Simulation summary

[r2SCAN+rVV10] Ir2Si (100)/In4Se3 (100): minimum interfacial distance = 2.44 Å, interface dipole = 0.888 eV
[r2SCAN+rVV10] NbB (001)/Ca2V2O7 (001): minimum interfacial distance = 2.03 Å, interface dipole = -0.342 eV
[r2SCAN+rVV10] Ag (111)/BaTi2O5 (001): minimum interfacial distance = 2.63 Å, interface dipole = 1.81 eV
[r2SCAN+rVV10] Fm-3m Ac(110) on P-4m2 Ga2AsP(100) [zincblende (110)], fit 4: minimum interfacial distance = 2.85 Å, interface dipole = -1.76 eV
[r2SCAN+rVV10] Fm-3m Au(111) on Pbca HfO2(011): minimum interfacial distance = 2.21 Å, interface dipole = 0.482 eV
[r2SCAN+rVV10] Al (100)/LiOH (001): minimum interfacial distance = 2.60 Å, interface dipole = 0.558 eV
[r2SCAN+rVV10] Cu (110)/B6P (10-11): minimum interfacial distance = 2.01 Å, interface dipole = -1.07 eV
[r2SCAN+rVV10] PtSe2 (0001)/Cu2HgSiS4 (010): minimum interfacial distance = 2.50 Å, interface dipole = -0.173 eV
[r2SCAN+rVV10] CrO2 (100)/Bi2OS2 (001): minimum interfacial distance = 3.03 Å, interface dipole = 1.08 eV
[r2SCAN+rVV10] I4/mcm CuAl2(101) on P63/mmc MgMoN2(10-12): minimum interfacial distance = 1.83 Å, interface dipole = 0.306 eV
[r2SCAN+rVV10] Cmc21 MoP2(111) on Pbcn CaB2O4(001): minimum interfacial distance = 1.83 Å, interface dipole = 1.41 eV
[r2SCAN+rVV10] YPt3 (110)/ZnSe (110): minimum interfacial distance = 2.41 Å, interface dipole = 0.149 eV
[r2SCAN+rVV10] TbHg (100)/SrCaGe (100): minimum interfacial distance = 2.76 Å, interface dipole = 2.16 eV
[r2SCAN+rVV10] Fm-3m Al(100) on I41/amd Mg2NF(001): minimum interfacial distance = 1.93 Å, interface dipole = 1.62 eV
[r2SCAN+rVV10] Fm-3m Rh(110) on I41/amd TiO2(101), fit 2: minimum interfacial distance = 2.01 Å, interface dipole = -0.563 eV
[r2SCAN+rVV10] Fm-3m VN(100) on Im-3 IrP3(100): minimum interfacial distance = 2.47 Å, interface dipole = -1.65 eV
[r2SCAN+rVV10] Cu (111)/CuScS2 (11-20): minimum interfacial distance = 2.27 Å, interface dipole = 0.656 eV
[r2SCAN+rVV10] Mo3Te4 (01-12)/AgCd2GaS4 (100): minimum interfacial distance = 2.63 Å, interface dipole = -0.0755 eV
[r2SCAN+rVV10] YB6 (111)/AgAlS2 (103): minimum interfacial distance = 1.94 Å, interface dipole = -1.35 eV
[r2SCAN+rVV10] Pd4Se (100)/CaZn2P2 (10-11): minimum interfacial distance = 2.30 Å, interface dipole = 1.17 eV
[r2SCAN+rVV10] Nb (110)/RbIO3 (11-20): minimum interfacial distance = 2.02 Å, interface dipole = 0.233 eV
[r2SCAN+rVV10] ThNi2 (10-11)/MgS (100): minimum interfacial distance = 2.38 Å, interface dipole = 0.196 eV
[r2SCAN+rVV10] MoP (10-11)/monoclinic Ga2O3 (100): minimum interfacial distance = 2.30 Å, interface dipole = 0.0823 eV
[r2SCAN+rVV10] P-6m2 WC(10-10) on P2/c ScTaO4(110), fit 2: minimum interfacial distance = 1.36 Å, interface dipole = 0.515 eV